Computed values

Task: estimate the r2SCAN result for Ca₃LiO in Pm-3m.
Answer: formation energy from the elements -1.2 eV per atom

Q: What does r2SCAN+rVV10 give for As₃Se₂ in R-3m?
A: The net magnetization is 0.0 Bohr magnetons per atom.

Task: estimate the r2SCAN+U result for a (201)-oriented TaKSb₂O₆ surface in Pa-3.
Answer: surface energy σ 0.7 J/m^2

Q: What does r2SCAN give for Ga₄OSe₄ in R-3m?
A: The volume per atom is 24 Å³ per atom.

Task: estimate the r2SCAN+rVV10 result for magnesium tin nitride in R-3m.
Answer: ρ 6.39 g/cm3, energy relative to the most stable decomposition products 41 meV per atom and cohesive energy of the solid 4.22 eV per atom

Q: What does r2SCAN give for the (011) surface of Sr2PbNbO6 in P21/c (remark: perhaps lowered by a distortion)?
A: The surface energy σ is 0.5 J/m^2.

Q: What does G0W0 with spin-orbit coupling give for RbSbTeO₆ in Imma?
A: The calculated energy gap is 3.6 eV.

Task: estimate the HSE06 result for SnZn₂GeP₄ in I-4.
Answer: calculated energy gap 1.9 eV

Task: estimate the HSE06+D3 result for WSe2 in P-6m2.
Answer: formation energy from the elements -0.6 eV per atom
In the lab, WSe2 (P63/mmc) shows a formation enthalpy of -185.5 kJ/mol, or -0.6409 eV/atom (powder, 298.15 K, fluorine combustion calorimetry).

Q: What does r2SCAN+rVV10 give for ScCuBaTeSe₂ in Cmcm?
A: The ρ is 5.64 g/cm3, the energy relative to the most stable decomposition products is 40 meV per atom and the cohesive energy of the solid is 4.66 eV per atom.

Task: estimate the r2SCAN result for a (10-12)-oriented RuRe₃Y₂ surface in P6₃/mmc.
Answer: electron work function 3.4 eV

Task: estimate the HSE06 result for Al₃Ni₂Na₃Si₁₄ in R-3m.
Answer: formation energy from the elements -0.1 eV per atom